Simulation summary

formula  system  theory  remark  hole optical mass [m0]  bare plasma energy [eV]
heavily silicon-doped GaP (F-43m, 1.5×10²¹ dopant atoms/cm³ on 6.25% of the phosphorus sites)  periodically doped with neutral impurities, r2SCAN cell parameters from before doping, excluding SOC  LAK on r²SCAN geometries  the same calculation in HSE06 missed its lab check; the mass is rough, as the band is strongly mixed  0.501  2.06
HfS$_2$, P-3m1 phase, with 2.08% of S replaced by N (6.2 × 10^20 cm^-3)  bulk layered structure, periodically repeated neutral impurities, r2SCAN+rVV10 lattice of the pure host, spin-orbit coupling not included  r²SCAN on r²SCAN+rVV10 geometries  the same calculation in HSE06 missed its lab check  0.900  0.975
bulk BAs (F-43m) in which 1.56% of the boron sites are occupied by beryllium (impurity density 5.7×10²⁰ cm⁻³)  periodically doped with neutral impurities, r2SCAN cell parameters from before doping, excluding SOC  r²SCAN  the same calculation in HSE06 missed its lab check  0.335  1.53